[RPBE//r2SCAN+rVV10] bare p(2×2)-reconstructed Si(100) with tilted dimers, reaction SiH2(NHtBu)2 → SiH2(NHtBu)* + NHtBu* (dissociative adsorption), 1.18 nm² supercell (remark: not checked against measurements): adsorption energy E_ads of the reactant (negative = exothermic) = 0.40 eV, reaction energy ΔEr with respect to the isolated reactants = -0.97 eV, ΔE from the isolated reactants to the product at the lowest-energy site found = -1.01 eV
[rev-vdW-DF2//r2SCAN+rVV10] SiO₂(101) (α-cristobalite, 4.9 single silanols/nm²), reaction O-H* + Pd(acac)2 → O-Pd(acac)* + Hacac (first ligand exchange), 1.63 nm² supercell (remark: not checked against measurements): adsorption energy E_ads of the reactant (negative = exothermic) = -1.37 eV, energy of the separated products relative to the separated reactants = 1.11 eV, energy of reaction ΔEr at the most favourable site studied (reactants and products both separated) = 0.35 eV, reaction energy ΔE from non-interacting reactants to adsorbed products, desorption not included = -0.64 eV, desorption energy E_des of the gaseous product = 1.75 eV
[RPBE//r2SCAN+rVV10] Cl-terminated Si₀.₅Ge₀.₅(100)-(2×1) with one Cl per dimer atom, etch step (*Ge)2SiCl2 + Cl2(g) → (*Ge)SiCl3 + *GeCl (Cl2 breaking the Si-Ge back bond; once the site has reacted with 1 Cl2), 1.22 nm² slab cell, reaction at the Si with starting bonds of 2.03 and 2.09 Å to Cl and 2.37 and 2.43 Å to Ge, of which the 2.43 Å one is cleaved (remark: not checked against measurements; includes the strain of a crowded layer; one random arrangement of the alloy): adsorption energy E_ads before reaction (negative = exothermic) = 0.22 eV, ΔE_rxn from isolated reactants to product = -1.07 eV, reaction energy at the most favourable site found (product relative to separated reactants) = -1.45 eV
[HSE06-D3(BJ)//r2SCAN+rVV10] amorphous-phase Al₂O₃ with a clean, unfunctionalized surface, etch step COF2(g) → COF (on 1 Al and 1 O) + F (on 1 Al), with the surface's O-Al parted (COF2 breaking its C-F bond), 1.11 nm² surface cell (remark: not checked against measurements; one patch of a glass that a learned potential made; the adsorbed state is a chemically bound adduct; the path starts from an adduct): adsorption energy E_ads before reaction (negative = exothermic) = -1.67 eV